TPSS predicts that rhombohedral Hg2STe (R-3m) has a DOS near EF (about ±0.2 eV) of 0.503 states/eV per atom and a mean magnitude of the group velocity on the Fermi surface of 5.799 10⁵ m/s. DFT-PBE predicts that a 2D sheet of NbWS2Se2 has a DOS near EF (about ±0.2 eV) of 0.519 states/eV per atom. r²SCAN+rVV10 predicts that H2CoO2 (P-3m1) (remark: doubtful: the average over energy may be far from the value at the Fermi level itself, and can even change the other way) has a DOS near EF (about ±0.2 eV) of 1.021 states/eV per atom. DFT-PBE gives rocksalt PtH a DOS near EF (about ±0.2 eV) of 0.262 states/eV per atom and a mean magnitude of the group velocity on the Fermi surface of 7.324 10⁵ m/s. DFT-PBEsol gives LiRh2As (Fm-3m) (at 6 GPa) a DOS near EF (about ±0.2 eV) of 0.518 states/eV per atom and a mean magnitude of the group velocity on the Fermi surface of 3.047 10⁵ m/s. DFT-PBE predicts that tetragonal La2FeAlO6 (lanthanum iron aluminum oxide) (P4/mmm) (at p = 1.5 GPa) has a DOS near EF (about ±0.2 eV) of 0.273 states/eV per atom and a spin polarization near EF of -57.62 %. DFT-PBE predicts that tetragonal SrScB4C4 (P4/m) (ε_[110] = -2%, uniaxial) has a DOS near EF (about ±0.2 eV) of 0.112 states/eV per atom. DFT-PBEsol predicts that orthorhombic YRe2SiC (Cmcm) (+3.6% shear, axes [010] and [001]) has a DOS near EF (about ±0.2 eV) of 0.412 states/eV per atom, an E(ε) − E(0) of 5.372 meV per atom and a shear stress component of 2.963 GPa. DFT-PBE predicts that Co4Al3Fe (Im-3m) has a DOS near EF (about ±0.2 eV) of 0.382 states/eV per atom, a spin polarization near EF of 91.57 % and a maximum local spin moment of 2.647 μB. DFT-r2SCAN gives a sheet of SnVS4 a DOS near EF (about ±0.2 eV) of 0.203 states/eV per atom, a spin polarization near EF of 94.63 % and a maximum local spin moment of 1.063 μB. MS2 gives monoclinic HfZrPtP (hafnium zirconium platinum phosphide) (P2_1/m) a DOS near EF (about ±0.2 eV) of 0.451 states/eV per atom. DFT-r2SCAN predicts that orthorhombic HfZrTiN3 (hafnium zirconium titanium nitride) (Imm2) (ε_[100] = +0.8%, uniaxial) has a DOS near EF (about ±0.2 eV) of 0.386 states/eV per atom, an E(ε) − E(0) of 0.882 meV per atom and a σ (uniaxial, tension positive) of 3.158 GPa.